formula & case & method & nearest-neighbor N–Ge distance (3 Ge atoms) [Å] & force constant k of the N–Ge stretch (3 nearest Ge atoms) [eV/Å²] \\
\hline
tetragonal GeO$_2$ & O-site N (N$_{O}$), charge state -1 & DFT (r2SCAN) & 1.83 & 17.1 \\